According to r²SCAN, carbon substituting for oxygen together with added fluorine near the amorphous HfO2/amorphous InGaZnO4 interface (0.9 Å into the a-InGaZnO4 from interface 1) (remark: one site in one model; includes a wider rearrangement of the stack; an unsure charge correction; not checked against measurements) has a binding energy (positive if bound) relative to interstitial F 5.0 Å into the amorphous InGaZnO4 (Fermi level at the CBM of amorphous InGaZnO4) of 1.39 eV.